DFT results

* Al2CS (space group P3m1, No. 156), (11-20) surface, 8.6 Å thick layer: PBEsol IP 4.76 eV